Q: What does r2SCAN give for Hf4Nb4Mo [I4/mmm] (under uniaxial strain of +2.4% in the [100] direction, other dimensions fixed)?
A: The electronic density of states near the Fermi level (within about 0.2 eV) is 1.401 states/eV per atom and the σ_uniaxial (tensile > 0) is 4.738 GPa.